Simulation summary

With r2SCAN-D4//ωB97X-D3(BJ), we obtain for CHF₂Br → CF₂Br + H (gas phase) (remark: not checked against measurements) a bond dissociation energy at 0 K of 4.02 eV.